Y₂FeIrAl₄ in Amm2 was studied in DFT-r2SCAN, where its relative change in magnetic moment per unit volumetric strain, (dM/M)/(dV/V) equals 0.69 and its bulk modulus equals 91.9 GPa. Within DFT-r2SCAN, Mg₄VO₅ in I4/m is found to have an average vanadium spin moment with its induced spin polarisation included of 2.96 μB.